Computed values

Compound; Case; Functional; Remark; Minimum Sn-Ru distance from the solute [Å]; Minimum Sn-C distance from the solute [Å]; Minimum Sn-Si distance from the solute [Å]; Sn solute charge from Bader analysis [e]; Hirshfeld magnetic moment of the Sn solute [Bohr magnetons]; Voronoi volume V_V of solute Sn [Å³]
tin at the coincidence-lattice interface between Ru(0001) and the Si-terminated (111) face of cubic 3C-SiC; most stable site, one solute atom per 0.76 nm², matched at 4:3 surface cells, rotated by 30°, SiC strained by 1.4% and 1.4%; DFT-r2SCAN; an idealized interface, with no sites tried inside the SiC; 2.67; 2.82; 2.95; 0.65; 0.00; 15.3